Within LDA, Cu substituting for Pb (3-fold site) in Pb3O4 (P42/mbc) (1 in 12) (remark: doubtful: the run may have ended in a false, metastable or unconverged electronic or spin state) is found to have a total magnetization of the cell of 0.000 Bohr magnetons and a maximum spin magnetic moment on a single atom of 0.000 Bohr magnetons.
Within HSE03, a neutral oxygen vacancy in Ba₂ZrRuO₆ (#225) (30-atom cell) is found to have a total magnetization of the cell of 6 Bohr magnetons and a maximum spin magnetic moment on a single atom of 1.664 Bohr magnetons.
Within r²SCAN, a neutral antimony vacancy in zinc blende InSb (32-atom cell) (remark: doubtful) is found to have a total magnetization of the cell of 0.317 Bohr magnetons and a maximum spin magnetic moment on a single atom of 0.021 Bohr magnetons.
Within mBEEF, substitutional silicon on the nitrogen site in Li₇AuN₂ (#65) (1 in 12) (remark: doubtful: the moment doesn't fit the electron count, so bands are partly filled on this k-mesh) is found to have a total magnetization of the cell of 0.638 Bohr magnetons and a maximum spin magnetic moment on a single atom of 0.047 Bohr magnetons.
Within LDA, a neutral fluorine interstitial defect in CuGaSiO₄ (#24) (28-atom cell) is found to have a total magnetization of the cell of 1 Bohr magnetons and a maximum spin magnetic moment on a single atom of 0.305 Bohr magnetons.
Within r²SCAN, a neutral tellurium vacancy in TeO₃ (#182) (48-atom cell) is found to have a total magnetization of the cell of 6 Bohr magnetons and a maximum spin magnetic moment on a single atom of 0.814 Bohr magnetons.
Substitutional chromium on the vanadium site in Mg₃VO₄ (#65) (1 in 4) was studied in r²SCAN, where its total magnetization of the cell equals 1 Bohr magnetons and its maximum spin magnetic moment on a single atom equals 3.301 Bohr magnetons.
A neutral zinc-on-hafnium antisite defect in ZnHfN₂ (#122) (32-atom cell) was studied in r²SCAN, where its total magnetization of the cell equals 2 Bohr magnetons and its maximum spin magnetic moment on a single atom equals 0.289 Bohr magnetons.
Substitutional mercury on the gallium site in V₂Ni₉Ga (#123) (1 in 4) was studied in GGA-PBEsol (remark: doubtful), where its total magnetization of the cell equals 0.000 Bohr magnetons.
Substitutional silver on the cadmium site (site 3 of 5) in Cd₅ZnS₅Te (#156) (1 in 20) was studied in GGA-PBEsol (remark: doubtful: the moment doesn't fit the electron count, so bands are partly filled on this k-mesh), where its total magnetization of the cell equals 0.531 Bohr magnetons and its maximum spin magnetic moment on a single atom equals 0.050 Bohr magnetons.
Within r2SCAN+rVV10, a neutral oxygen vacancy (site 2 of 3) in CuB₂SnO₆ (#2) (30-atom cell) is found to have a total magnetization of the cell of 1 Bohr magnetons and a maximum spin magnetic moment on a single atom of 0.503 Bohr magnetons.
Within HSEsol, a neutral manganese vacancy in Nb₂Mn₃Ge (#166) (24-atom cell) (remark: doubtful) is found to have a total magnetization of the cell of 31.79 Bohr magnetons.